According to r²SCAN, the (201) surface of tetragonal intermetallic TaFePd$_6$ [P4/mmm] has an adsorption energy of O by r2SCAN of -1.09 eV, an adsorption energy of CO by r2SCAN of -1.16 eV and an adsorption energy of O less that of CO by r2SCAN of 0.074 eV.